First-principles data

[HISS] H_i in low-density a-InGaZnO4 (ρ = 5.53 g/cm³), 168-atom sample no. 2, Fermi level at the conduction band minimum, against ½H2 (remark: a learned potential made the glass; not checked against measurements): formation energy E^f[X^q] of the lowest-energy site, q = +1 = -0.65 eV, formation energy at the most stable site in charge state -1 (hydride only at charge -1) = 0.41 eV